Calculated properties

- monoclinic PdNi3Ge2Si2 (Pm), at 5 GPa: LAK electronic DOS in a window of about ±0.2 eV centered on the Fermi energy 0.249 states/eV per atom
- hexagonal TaSi2 (P6_222), on the lattice of TaGe2: RPBE electronic DOS in a window of about ±0.2 eV centered on the Fermi energy 0.398 states/eV per atom
- Sr2NbTiO6 (I4/m): r²SCAN+rVV10 electronic DOS in a window of about ±0.2 eV centered on the Fermi energy 0.211 states/eV per atom
- hexagonal BaAlGe (P-6m2), +1.5% biaxial strain in the (0001) plane: DFT (PBEsol) electronic DOS in a window of about ±0.2 eV centered on the Fermi energy 0.567 states/eV per atom, mean Fermi velocity ⟨v_F⟩ 4.575 10⁵ m/s, E_strained − E_unstrained 4.647 meV atom⁻¹, avg. in-plane stress (+ = tension) 1.704 GPa
- rhombohedral WCu (R-3m): DFT (PBE) electronic DOS in a window of about ±0.2 eV centered on the Fermi energy 0.628 states/eV per atom, mean Fermi velocity ⟨v_F⟩ 5.753 10⁵ m/s
- rhombohedral In5N2As3 (R3m), +0.8% uniaxial strain along [0001]: DFT-LDA electronic DOS in a window of about ±0.2 eV centered on the Fermi energy 0.156 states/eV per atom
- C15 ScAl2 (Fd-3m): DFT (PBE) electronic DOS in a window of about ±0.2 eV centered on the Fermi energy 0.607 states/eV per atom
- monoclinic PtWSe2Te2 (Pm): rev-vdW-DF2 electronic DOS in a window of about ±0.2 eV centered on the Fermi energy 0.419 states/eV per atom